Calculated properties

We ran ωB97M-V//ωB97X-D3(BJ) on gaseous CoCp(CO)(CNMe) (name: carbonyl(cyclopentadienyl)(methyl isocyanide)cobalt) (remark: not checked against measurements; spin-contaminated) and found that its VDE of the anion is 1.14 eV. When the reaction AlCpI2* → AlCpI* + I* on Al/Cu-terminated η2-CuAl(001) (axes b < c < a) is calculated with harmonic transition-state theory on optB88-vdW//rev-vdW-DF2 (remark: the same calculation in rev-vdW-DF2 missed its lab check on barriers; an adsorbate's ring lies on the surface, and has nearly left its metal; the barrier may be too low, as DFT didn't follow the whole path), the log10(k<sub>f</sub>/s⁻¹) at 200 °C is 9.7, the log10(k<sub>f</sub>/s⁻¹) at 300 °C is 10.6 and the log10(k<sub>f</sub>/s⁻¹) at 400 °C is 11.2. We ran HSE06 on Cr<sub>Ga</sub> in Al<sub>3</sub>GaP<sub>4</sub> in P-43m (ordered phase of the alloy) (remark: a charge may not be stable; this method missed its lab check) and found that its lowest value of q among the stable charge states is -2 e. When interstitial O in amorphous In-Ga-Zn oxide (In:Ga:Zn = 1:4:1) is calculated with r2SCAN (remark: a learned potential made the glass; not checked against measurements; it may sooner change its charge at some sites; a lower hop is often missed), the standard deviation over sites of the lowest single-hop barrier (charge -2, the spare oxide ion moves on) is 0.33 eV. We ran LAK on r2SCAN geometries on a Ga atom (neighbours O at 1.80, 1.85, 1.88 and 1.93 Å; nearest metal Ga at 2.98 Å; 7.28 Å from the defect) at an O vacancy (charge +1; the missing O was bonded to 3 Ga; nearest metals Ga at 1.9 Å, Ga at 2.2 Å, Ga at 3.1 Å, Ga at 3.1 Å and Ga at 3.2 Å) in am-Ga<sub>2</sub>O<sub>3</sub> (remark: not checked against measurements; a learned potential made the glass; the isotropic part lacks core polarization; this form is never the stable one in HSE06) and found that its Fermi contact term of the ⁶⁹Ga nucleus is 230 MHz, its ⁶⁹Ga principal hyperfine coupling (smallest in magnitude) is 220 MHz, its ⁶⁹Ga hyperfine principal value (intermediate in magnitude) is 221 MHz and its largest-magnitude ⁶⁹Ga A-tensor principal component is 249 MHz. When a surface Hf atom (bonded to 4 O, and to 2 C of the adsorbate; 0.8 Å below the adsorbate-free surface's top heavy atom) beside intact adsorbed RuCp2 on HfO<sub>2</sub>(001) (monoclinic, clean surface) (adsorbate coverage of 0.95 per nm²) is calculated with r2SCAN on r2SCAN+rVV10 geometries (remark: the surface is metastable, as it has a lower form; a bond of the surface opens; less sure, as electrons probably drifted into a level that the hole pulls down), the QTAIM charge of Hf in the presence of the core hole, including the hole's charge is 2.60 e. When the gas-phase dissociative ionization e⁻ + AlMe2(hmds) → AlMe(hmds)⁺ (rearranged) + CH3 + 2 e⁻ (hmds: bis(trimethylsilyl)amido) is calculated with ωB97M-V//ωB97X-D3(BJ) (remark: not checked against measurements), the E<sub>th</sub> (thermochemical, 0 K) is 8.92 eV. When Ca on Zr's site next to Ti on Zr's site in monoclinic ZrO2 in P21/c (charge -1, spin 1/2, about C1 symmetry, nucleus: Zr with 7 O at 2.05 to 2.22 Å, 2.2 Å from the atom with the most spin) is calculated with PBEsol on HSE06 geometries (remark: this charge is never the stable one; the isotropic part is numerically unsure by about 3 MHz; the isotropic part lacks core polarization), the isotropic hyperfine parameter a for zirconium-91 is 5.65 MHz. We ran LDA on Li-Ta co-doped h-BN-like AlN (16.7% Li, 16.7% Ta of cation sites), constrained to be planar (σ = 0, single SQS configuration, Al<sub>32</sub>Li<sub>8</sub>Ta<sub>8</sub>N<sub>48</sub>) (remark: not checked against measurements) and found that its ΔE relative to wurtzite is 9.5 meV per formula unit. When S on O's site in rutile SnO2 in P42/mnm (in its lowest form at each charge) is calculated with HSE06 (remark: not checked against measurements), the lowest principal elastic dipole moment at charge 0 (positive sign: defect expands the lattice) is 5.2 eV, the second-largest principal component of the elastic dipole tensor for charge state 0 (positive if the defect expands the lattice) is 18.0 eV and the maximum eigenvalue of the elastic dipole tensor P<sub>ij</sub> for q = 0 (positive = expansive) is 27.7 eV. We ran DD-RSH-CAM on As<sub>Zn</sub> in Zn<sub>4</sub>SeS<sub>3</sub> in P-43m (ordered phase of the alloy) (remark: a charge may not be stable) and found that its (3+/2+) charge transition level above the VBM is 0.52 eV, its (3+/2+) charge transition level below the CBM is 3.19 eV, its (2+/1+) charge transition level above the VBM is 0.69 eV, its (2+/1+) charge transition level below the CBM is 3.02 eV, its (1-/2-) charge transition level above the VBM is 3.62 eV and its (1-/2-) charge transition level below the CBM is 0.08 eV. When an unsupported (101) thin film of I41/amd anatase TiO<sub>2</sub> with a thickness of 6 metal-atom layers (2×1 cell, bare, doped with 1 N for O and 1 F for O per 39 Å² cell, dopants in the outermost cation layer) is calculated with r2SCAN+rVV10 (remark: not checked against measurements), the minimum separation d<sub>min</sub> between nitrogen and fluorine atoms is 2.53 Å and the average change in the vectors between bonded atoms far from any dopant is 0.01 Å. When an O atom (bonded to 4 Zn; 3.55 Å from the defect) at an O vacancy (charge 0; the missing O was bonded to 1 Ga and 3 Zn; nearest metals Zn at 1.6 Å, Ga at 1.6 Å, Zn at 2.4 Å, Zn at 2.4 Å and Ga at 3.2 Å) in amorphous gallium-zinc oxide (1:5 Ga:Zn) is calculated with r2SCAN (remark: such values missed their lab check; a learned potential made the glass), the ¹⁷O quadrupole coupling C_Q (eQV_zz/h) is 2.02 MHz and the asymmetry parameter η of the electric field gradient tensor is 0.55. We ran PBEsol on rescaled r2SCAN geometries on a freestanding 1.26-nm-thick (001)-oriented thin film of IrSi in Pnma (16 atomic layers thick, Si surface and Ir subsurface layers on each side, 0.89 Å apart before relaxation) (remark: this method missed its lab check on elements' work functions) and found that its work function is 4.86 eV. We ran LAK on r2SCAN geometries on a Ga atom (bonded to 4 O; 3.03 Å from the defect) at interstitial H (charge -1; as a hydroxyl; nearest metals Ga at 2.3 Å, Ga at 2.4 Å, In at 2.6 Å, In at 2.8 Å and Ga at 3.0 Å) in amorphous In-Ga oxide (In:Ga = 2:1) (remark: such values missed their lab check; a learned potential made the glass; it may ionize in a larger cell; metals trap two of the electrons, and in HSE06 such forms are almost never as stable as charge +1; includes a lasting rearrangement of the glass) and found that its nuclear quadrupole coupling constant C_Q of ⁷¹Ga is 23.4 MHz. We ran HSE06 at r2SCAN's lattice on the (F<sub>C</sub>–Ge<sub>Si</sub>) defect complex in 4H-SiC (4H host, C1-symmetric defect of net charge -1) and found that its length of the defect's F-Si bond is 1.629 Å. When gaseous TiF4(SMe2) (name: (dimethyl sulfide)tetrafluorotitanium) is calculated with binary-encounter-Bethe (BEB) theory on G0W0 levels//ωB97X-D3(BJ) (remark: not checked against measurements), the maximum total electron-impact ionization cross section is 17.1 Å² and the peak position of the electron-impact ionization cross section is 92 eV. When B on Ga's site next to Cd on Ga's site in wurtzite GaN in P63mc (charge -1, C1 symmetry, local vibrational mode: the 4th highest of 7, in a phonon gap) is calculated with r2SCAN (remark: its lab check passed, but had no case like this), the ¹¹B→¹⁰B isotope shift of the harmonic frequency for the defect's B atom is 6.8 cm-1 and the Δω<sub>harm</sub> (¹⁴N → ¹⁵N at an N site 1.71 Å from the defect B) is -6.2 cm-1. We ran r2SCAN+rVV10//rev-vdW-DF2 on the reaction Hf(N(CH3)2)3Cp(g) + SiH4(g) → HfSi(s) + 4 C2H4(g) + 3 HCN(g) + 4 H2(g) (remark: this method missed its lab check, putting depositions too far uphill) and found that its ΔE<sub>elec</sub> of reaction is 8.90 eV, its Gibbs reaction energy at 200 °C, all gases at 1 bar each is 1.74 eV, its Gibbs reaction energy at 300 °C, all gases at 1 bar each is 0.44 eV and its Gibbs reaction energy at 400 °C, all gases at 1 bar each is -0.85 eV. We ran harmonic transition-state theory on rev-vdW-DF2 on the reaction Ni(tmeda)Cl2* → Ni(CH3N(CH2)CH2CH2N(CH3)CH3)Cl2* + H* on Al/Ni-terminated NiAl(110) precovered with 21.9 Ni per nm² (1.64 nm² cell, tmeda: tetramethylethylenediamine) (remark: this method missed its lab check on clean surfaces' barriers; the program warned about an electronic state; an adsorbed state may be short-lived; may be too fast, as any rise to the separated fragments isn't counted) and found that its log10(k<sub>f</sub>/s⁻¹) at 200 °C is 6.6, its log10(k<sub>f</sub>/s⁻¹) at 300 °C is 7.7 and its log10(k<sub>f</sub>/s⁻¹) at 400 °C is 8.4. When Au on In's site in bixbyite In2O3 in Ia-3 (charge +1, spin 1/2, on the In site with 6 O at a mean 2.18 Å, about Ci symmetry, nucleus: Au with 6 O at 2.03 to 2.27 Å, part of the defect and with the most spin) is calculated with HSE06 (remark: transition-metal guests' couplings missed their lab check; this charge is never the stable one; the orbital term is left out, and may be large), the isotropic hyperfine parameter a for ¹⁹⁷Au is -43.7 MHz and the ¹⁹⁷Au anisotropic hyperfine coupling b (A<sub>∥</sub> = a + 2b) is 16.6 MHz. When a surface O atom (bonded to Si, and to V of the adsorbate; 0.3 Å below the adsorbate-free surface's top heavy atom) beside the adsorbed product of the step O-VCl3* + H2O → O-VCl2(OH)* + HCl (earlier: VCl4 binds at O-H and loses Cl as HCl) on α-cristobalite SiO2(101) with 4.9 single silanols per nm² (coverage 0.61 per nm²) is calculated with HSE06 ΔSCF on r2SCAN+rVV10 geometries (remark: its lab check passed, but had no case like this; the product may have lower forms), the O 1s binding energy (referenced to the vacuum level of the adsorbate-free surface, calibrated to one measured line) is 537.39 eV and the ΔE<sub>B</sub>(O 1s) relative to the substrate line is -0.56 eV. When the (As<sub>B</sub>–H<sub>i</sub>) defect complex in cubic BAs in F-43m (charge 0, C3v symmetry, local vibrational mode: the highest of 2, mainly a stretch of As-H) is calculated with r2SCAN (remark: the neighbours' giving way would lower it by roughly 1%), the v = 0 → 1 transition wavenumber in this mode's one-dimensional anharmonic potential is 1792 cm-1, the anharmonic first-overtone frequency is 3518 cm-1, the ν<sub>anh</sub>(0→1) with D replacing H is 1287 cm-1, the anharmonic H/D frequency ratio is 1.393 and the anharmonic frequency shift relative to the harmonic value is -3.8 %. We ran rev-vdW-DF2 on Rh(CH<sub>2</sub>CHCH<sub>2</sub>)(CO)<sub>2</sub>* dissociation to Rh(CH<sub>2</sub>CHCH)(CO)<sub>2</sub>* + H* on H/Rh(111) with an initial coverage of 9.9 H atoms/nm² (A = 1.01 nm²) (remark: this method missed its lab check on clean surfaces' barriers; the barrier may be too high, as the path starts above the reactants' lowest state) and found that its reaction barrier measured from the adsorbed reactant is 1.15 eV, its E<sub>TS</sub> − E(gas-phase reactant) is -1.89 eV and its transition-state energy relative to that on the clean surface, both referenced to the gas phase is 0.69 eV. When Y<sub>Al</sub> in AlN (charge +1, spin 1/2, about Cs symmetry, nucleus: Al with 4 N at 1.87 to 1.90 Å, 4.53 Å from the atom with the most spin, mean of 2 alike) is calculated with r2SCAN on HSE06 geometries (remark: the isotropic part lacks core polarization), the isotropic component of the aluminum-27 hyperfine interaction is 0.39 MHz and the b(²⁷Al) = (A<sub>∥</sub> − A<sub>iso</sub>)/2 is 1.84 MHz. When an O atom (bonded to 2 In and 2 Ga at 1.83 to 2.59 Å) in amorphous In-Ga-Zn-O (In:Ga:Zn = 1:2:1) (sample 5, generated by quenching, no defect introduced) is calculated with LAK on r2SCAN geometries (remark: such values missed their lab check; a learned potential made the glass), the ¹⁷O quadrupole coupling C_Q (eQV_zz/h) is 3.05 MHz. We ran r2SCAN on a Zn atom (bonded to 4 O; 3.68 Å from the defect) at interstitial H (charge +1; as a hydroxyl; nearest metals Zn at 2.3 Å, Ga at 2.4 Å, Zn at 2.5 Å, Ga at 2.7 Å and Ga at 3.2 Å) in amorphous gallium-zinc oxide (2:1 Ga:Zn) (remark: not checked against measurements; a learned potential made the glass; includes a lasting rearrangement of the glass; without the cell's charged background, about 0.2 eV higher per unit of positive charge; with the core hole its sign may differ) and found that its initial-state Zn 1s core-level shift (CLS) from the mean Zn binding energy in the defect-free film is 0.55 eV and its Zn 1s BE shift (initial state only, same atom, defective minus pristine) is -0.01 eV. When the gas-phase protolysis Pt(CH3)3Cp + CH3CH2OH → Pt(CH3CH2O)(CH3)2Cp + CH4 is calculated with PW6B95-D3(BJ)//ωB97X-D3(BJ) (remark: the same calculation in ωB97M-V missed its lab check on transition metals' reaction enthalpies), the ΔH<sub>r</sub>(T = 298 K) is 18.8 kJ/mol. When a shorted capacitor of polar (Pca21) Hf0.5Zr0.5O2 (001) between Ta-ended TaN(111) electrodes (8 cation planes thick, ordered alloy, rock-salt TaN strained to fit the film, abrupt single-domain model, polarization counted from cubic fluorite, with 1/2 O added for each outermost cation at its top interface, polarized away from the top interface) is calculated with r2SCAN+rVV10 (remark: not checked against measurements; an electrode reconstructed), the zero-field OOP polarization of the mid-film geometry (ref. cubic fluorite) is 64.1 μC/cm2, the electric displacement field at the center of the film is 67.0 μC/cm2 and the out-of-plane strain at the film center relative to bulk with the same in-plane lattice parameters is -0.4 %. When an O atom (bonded to 3 Ga; 2.93 Å from the defect) at an O vacancy holding one H (charge -1; as H on metal; the missing O was bonded to 3 Ga; nearest metals Ga at 2.0 Å, Ga at 2.2 Å, Ga at 2.2 Å, Ga at 3.4 Å and In at 3.5 Å) in amorphous indium-gallium oxide (1:5 In:Ga) is calculated with LAK on r2SCAN geometries (remark: such values missed their lab check; a learned potential made the glass; it may ionize in a larger cell; metals trap two of the electrons, and in HSE06 such forms are almost never as stable as charge +1), the ¹⁷O quadrupole coupling C_Q (eQV_zz/h) is 6.09 MHz. When an unsupported 6-cation-layer Hf<sub>0.5</sub>Zr<sub>0.5</sub>O<sub>2</sub> (-111) slab cleaved from the monoclinic P21/c phase (Hf and Zr in alternate planes, bare, doped with 1 Si for Hf per 44 Å² cell, dopants in the outermost cation layer) is calculated with r2SCAN+rVV10 (remark: not checked against measurements), the average bond-vector change from doping in cation layer 1, counting from the doped side is 0.60 Å, the average bond-vector change from doping in cation layer 2, counting from the doped side is 0.12 Å, the average bond-vector change from doping in cation layer 3, counting from the doped side is 0.05 Å, the average bond-vector change from doping in cation layer 4, counting from the doped side is 0.02 Å, the average bond-vector change from doping in cation layer 5, counting from the doped side is 0.01 Å and the average bond-vector change from doping in cation layer 6, counting from the doped side is 0.01 Å. When an O atom (bonded to 1 Ga and 2 Zn; 2.98 Å from the defect) at interstitial H (charge -1; as a hydroxyl; nearest metals Zn at 2.2 Å, Zn at 2.3 Å, Zn at 2.4 Å, Zn at 2.5 Å and Zn at 2.8 Å) in amorphous Ga-Zn oxide (Ga:Zn = 1:1) is calculated with LAK on r2SCAN geometries (remark: such values missed their lab check; a learned potential made the glass; metals trap two of the electrons; includes a lasting rearrangement of the glass), the ¹⁷O quadrupole coupling C_Q (eQV_zz/h) is 4.93 MHz.